Task: estimate the r²SCAN result for CuAu-I ordered InGaAs2 in P-4m2 (+0.8% biaxial strain in the (001) plane).
Answer: lattice strain Δd/d0 of the (001) planes -0.776 %

Q: What does GGA-PBE give for tetragonal Si2CGe in P-4m2 (biaxial ε∥ = -2%, (001) plane)?
A: The lattice strain Δd/d0 of the (001) planes is 1.542 %.

Q: What does GGA-PBE give for T′-neodymium cuprate (biaxial ε∥ = -3%, (001) plane)?
A: The lattice strain Δd/d0 of the (001) planes is 1.840 %.

Task: estimate the LDA result for beta-indium sulfide (biaxial ε∥ = -1%, (001) plane).
Answer: lattice strain Δd/d0 of the (001) planes 1.347 %

Q: What does GGA-PBE give for tetragonal hafnium oxide in P42/nmc (biaxial ε∥ = -1%, (001) plane)?
A: The lattice strain Δd/d0 of the (001) planes is 0.441 %.

Task: estimate the GGA-PBEsol result for tetragonal ordered W0.75Mo0.25O3 in I4mm (biaxial ε∥ = +1.2%, (001) plane).
Answer: lattice strain Δd/d0 of the (001) planes -0.947 %

Task: estimate the GGA-PBEsol result for stannite copper cadmium tin selenide in I-42m (biaxial ε∥ = -0.8%, (001) plane).
Answer: lattice strain Δd/d0 of the (001) planes 1.086 %

Q: What does GGA-PBEsol give for monoclinic Li7Mn4CoO12 in C2 (biaxial ε∥ = +2%, (001) plane) (remark: not the ground state)?
A: The lattice strain Δd/d0 of the (001) planes is -0.987 %.

Q: What does GGA-PBE give for Ba2ZrTiO6 in P4/mmm (-1% biaxial strain in the (001) plane)?
A: The lattice strain Δd/d0 of the (001) planes is 0.658 %.

Task: estimate the GGA-PBEsol result for tetragonal SrBaRhO4 in I4mm (biaxial ε∥ = -1.2%, (001) plane).
Answer: lattice strain Δd/d0 of the (001) planes 0.730 %

Task: estimate the GGA-PBEsol result for tetragonal Co2NiCu2Al5 in P4mm (biaxial ε∥ = -1.5%, (001) plane).
Answer: lattice strain Δd/d0 of the (001) planes 1.850 %

Task: estimate the GGA-PBEsol result for tetragonal LaIrIn5 in P4/mmm (biaxial ε∥ = +1.6%, (001) plane).
Answer: lattice strain Δd/d0 of the (001) planes -1.335 %

Q: What does GGA-PBEsol give for macedonite (lead titanate) (biaxial ε∥ = +1%, (001) plane)?
A: The lattice strain Δd/d0 of the (001) planes is -2.378 %.

Q: What does r²SCAN give for defect chalcopyrite cadmium gallium selenide (biaxial ε∥ = -3%, (001) plane)?
A: The lattice strain Δd/d0 of the (001) planes is 3.410 %.

Q: What does LDA give for HfSiO4 in I-4m2 (-1.5% biaxial strain in the (001) plane)?
A: The lattice strain Δd/d0 of the (001) planes is 1.478 %.

Q: What does GGA-PBEsol give for tetragonal KNi2Se2 in I4/mmm (biaxial ε∥ = +1%, (001) plane)?
A: The lattice strain Δd/d0 of the (001) planes is -1.455 %.

Q: What does GGA-PBE give for tetragonal BaSrHf2O6 in P4/mmm (biaxial ε∥ = -2%, (001) plane)?
A: The lattice strain Δd/d0 of the (001) planes is 1.006 %.

Task: estimate the GGA-PBE result for tetragonal strontium gallium tantalate in I4/m (biaxial ε∥ = +0.5%, (001) plane).
Answer: lattice strain Δd/d0 of the (001) planes -0.442 %

Task: estimate the r²SCAN result for D022 vanadium trialuminide (biaxial ε∥ = +3.6%, (001) plane).
Answer: lattice strain Δd/d0 of the (001) planes -1.389 %

Q: What does GGA-PBE give for tetragonal CoNi2Cu in P4mm (biaxial ε∥ = -2%, (001) plane)?
A: The lattice strain Δd/d0 of the (001) planes is 2.373 %.

Task: estimate the GGA-PBEsol result for tetragonal barium titanate in P4mm (biaxial ε∥ = -1%, (001) plane).
Answer: lattice strain Δd/d0 of the (001) planes 1.461 %

Q: What does GGA-PBE give for chalcopyrite CuInS2 in I-42d (+1% biaxial strain in the (001) plane)?
A: The lattice strain Δd/d0 of the (001) planes is -1.288 %.

Task: estimate the GGA-PBE result for tetragonal InBP2 in P-4m2 (biaxial ε∥ = +3%, (001) plane).
Answer: lattice strain Δd/d0 of the (001) planes -1.992 %

Task: estimate the GGA-PBE result for rutile SnO2 in P42/mnm (-2% biaxial strain in the (001) plane).
Answer: lattice strain Δd/d0 of the (001) planes 1.476 %

Task: estimate the r²SCAN result for Hf4N3 in I4/mmm (+1% biaxial strain in the (001) plane).
Answer: lattice strain Δd/d0 of the (001) planes -0.680 %

Q: What does GGA-PBEsol give for tetragonal ordered Ta0.5Nb0.5Al3 in P4/mmm (biaxial ε∥ = +0.5%, (001) plane)?
A: The lattice strain Δd/d0 of the (001) planes is -0.185 %.

Q: What does GGA-PBE give for Ba2SrPbO in P4/mmm (+3.6% biaxial strain in the (001) plane)?
A: The lattice strain Δd/d0 of the (001) planes is -2.729 %.

Task: estimate the GGA-PBEsol result for Mn3Co6Ga2Si in I4/mmm (+1% biaxial strain in the (001) plane).
Answer: lattice strain Δd/d0 of the (001) planes -1.239 %

Q: What does GGA-PBE give for tetragonal CdZn3S2Te2 in P-4m2 (biaxial ε∥ = -0.8%, (001) plane)?
A: The lattice strain Δd/d0 of the (001) planes is 0.989 %.

Q: What does GGA-PBEsol give for tetragonal BaCaTi2O6 in P4/mmm (biaxial ε∥ = -1.5%, (001) plane)?
A: The lattice strain Δd/d0 of the (001) planes is 0.980 %.

Q: What does GGA-PBEsol give for tetragonal FePdNiPt in P4/mmm (biaxial ε∥ = +1.2%, (001) plane)?
A: The lattice strain Δd/d0 of the (001) planes is -1.553 %.

Task: estimate the GGA-PBE result for Sr2HfTiO6 in P4/m (+0.75% biaxial strain in the (001) plane).
Answer: lattice strain Δd/d0 of the (001) planes -0.452 %